Crystal, Symmetry, System, Theory, Result
Zr6MnSb2, P-62m, "double counting: fixed, kelvin: 600", PBEsol+DMFT at 600 K with a fixed double counting, relative DMFT spectral weight of the magnetic ions at the poorer gap edge (taken as 0 for no gap or a gap set by a wide band) 0.00 %; average long-lived magnetic moment of the Mn atoms from DMFT 1.10 Bohr magnetons
Co2N, No. 58, "double counting: fixed, bands: pbesol, kelvin: 600", PBEsol+DMFT at 600 K with a fixed double counting, relative DMFT spectral weight of the magnetic ions at the poorer gap edge (taken as 0 for no gap or a gap set by a wide band) 0.00 %